r2SCAN+rVV10 gives monoclinic (P21/c) HfO2 with Y on 6.25% of the cation sites, Si on 3.12% of the cation sites and compensating vacancies on 1.56% of the O sites (stress-free, one quasi-random Hf29Y2SiO63 cell) an effective coordination number of O of 3.2 and a mean bond length of O of 2.096 Å.
B3LYP-D4/C-PCM with no outer waters predicts that the water-solvated [Cu(H3SiO4)(H2O)] complex (linear, singlet, ligand bound by 1 O, protonated at O ×3; ligand, in any protonation state: silicate) has a highest harmonic wavenumber of 3824 cm-1.
r2SCAN+rVV10 predicts that the reaction Zr(hfac)2* + 2 F* → Zr vacancy + ZrF2(hfac)2(g) at a top Zr atom (originally bonded to 6 F) on β-ZrF4(100) (1.54 nm² cell) (remark: not checked against measurements; crowded by its periodic images) has a desorption energy of the etch product of 3.58 eV.
B2GP-PLYP-D3(BJ)//ωB97X-D3(BJ) gives ion-pair production in the gas phase (e + PH3 → PH2⁺ + H⁻ + e) (remark: not checked against measurements) a thermochemical threshold energy at 0 K of 12.67 eV.